formula & case & method & remark & thermochemical threshold energy at 0 K [eV] \\
\hline
OH⁻ formation from gaseous ScH$_{2}$(OH) by electron-induced ion-pair dissociation, leaving ScH$_{2}$⁺ & - & CCSD(T)//ωB97X-D3(BJ) & not checked against measurements; a ground state's spin is unsure & 10.78 \\
gas-phase dissociative electron attachment e⁻ + CF3CH=CF2 → CF2=CH⁻ + CF3 & parent molecule: 1,1,3,3,3-pentafluoropropene & CCSD(T)//ωB97X-D3(BJ) & not checked against measurements & 2.85 \\
gas-phase dissociative electron attachment e⁻ + GaMe2(GeH3) → GaMe2 + GeH3⁻ & - & PBE0-D3(BJ)//ωB97X-D3(BJ) & not checked against measurements & 1.27 \\
gas-phase dissociative ionization e⁻ + AcOEt → OAc⁺ (rearranged) + C2H5 + 2 e⁻ & parent molecule: ethyl acetate & CCSD(T)//ωB97X-D3(BJ) & - & 11.47 \\
appearance of Cl⁺ from gaseous MoCl$_{5}$(NCO) under electron impact (co-products: MoCl$_{4}$(NCO) + 2 e⁻) & - & B2GP-PLYP-D3(BJ)//ωB97X-D3(BJ) & not checked against measurements & 14.62 \\
gas-phase dissociative ionization e⁻ + Co(EtCp) → Co + EtCp⁺ + 2 e⁻ & - & CCSD(T)//ωB97X-D3(BJ) & not checked against measurements; a ground state's spin is unsure & 11.38 \\
F⁻ production by DEA to gas-phase MoF(OH) with Mo(OH) as the neutral fragment & - & B2GP-PLYP-D3(BJ)//ωB97X-D3(BJ) & not checked against measurements & 2.07 \\
Cl⁻ formation from gaseous CuCl(C$_{2}$H$_{4}$) by electron-induced ion-pair dissociation, leaving Cu(C$_{2}$H$_{4}$)⁺ & - & CCSD(T)//ωB97X-D3(BJ) & not checked against measurements & 7.60 \\
gas-phase dissociative ionization e⁻ + CuCp(thf) → Cu(thf) + Cp⁺ + 2 e⁻ & thf: tetrahydrofuran & PBE0-D3(BJ)//ωB97X-D3(BJ) & not checked against measurements & 11.20 \\
dissociative (e,2e) ionization of gas-phase Fe(NO) to NO⁺ and neutral Fe & - & CCSD(T)//ωB97X-D3(BJ) & not checked against measurements; a ground state's spin is unsure & 10.05 \\
CI⁻ formation by electron attachment to gas-phase ICN with loss of a neutral nitrogen atom & parent molecule: cyanogen iodide & B2GP-PLYP-D3(BJ)//ωB97X-D3(BJ) & not checked against measurements & 6.60 \\
gas-phase dissociative electron attachment e⁻ + SiCpMe3 → SiMe3 + Cp⁻ & - & PBE0-D3(BJ)//ωB97X-D3(BJ) & not checked against measurements & 1.36 \\
gas-phase ion-pair formation e⁻ + SnF4(thf) → SnF3(thf)⁺ + F⁻ + e⁻ & thf: tetrahydrofuran & PBE0-D3(BJ)//ωB97X-D3(BJ) & not checked against measurements & 8.81 \\
gas-phase ion-pair formation e⁻ + VCl3(OEt) → VCl2(OEt)⁺ + Cl⁻ + e⁻ & - & r²SCAN-D4//ωB97X-D3(BJ) & not checked against measurements & 7.93 \\
gas-phase dissociative ionization e⁻ + GeHMe2 → GeMe2 + H⁺ + 2 e⁻ & - & r²SCAN-D4//ωB97X-D3(BJ) & not checked against measurements; a structure keeps a stray imaginary mode & 16.03 \\
the gas-phase dissociative electron attachment e⁻ + C6F12O → CF3CFC(O)CF(CF3)2 + F⁻ & parent molecule: perfluoro(2-methyl-3-pentanone) & r²SCAN-D4//ωB97X-D3(BJ) & not checked against measurements & 1.03 \\